First-principles data

r2SCAN run on Al(H2PO2)3 in No. 15 finished: E(VB) − E(VB−1) = 0.00 eV
r2SCAN run on CaSb10O10S6 in No. 15 finished: E(VB) − E(VB−1) = 0.00 eV
r2SCAN+rVV10 run on Fr2SeBr6 in Fm-3m finished: E(VB) − E(VB−1) = 0.00 eV
r2SCAN run on MgGaON in No. 29 finished: E(VB) − E(VB−1) = 0.12 eV
r2SCAN+rVV10 run on C14H10N4 in No. 2 finished: E(VB) − E(VB−1) = 0.03 eV
r2SCAN run on Bi2Cu2O2SeS in P4mm finished: E(VB) − E(VB−1) = 0.00 eV
r2SCAN run on NaBrF6 in No. 148 finished: E(VB) − E(VB−1) = 1.49 eV
r2SCAN run on CsRbPdF4 in No. 47 finished: E(VB) − E(VB−1) = 0.34 eV
r2SCAN+rVV10 run on Ga2Te3 in No. 9 finished: E(VB) − E(VB−1) = 0.15 eV
r2SCAN+rVV10 run on C7H7NS4W in No. 2 finished: E(VB) − E(VB−1) = 0.06 eV
r2SCAN+rVV10 run on K2Cu2HgCl6 in C2/m finished: E(VB) − E(VB−1) = 0.06 eV
r2SCAN run on DyScO2Se in No. 11 finished: E(VB) − E(VB−1) = 0.28 eV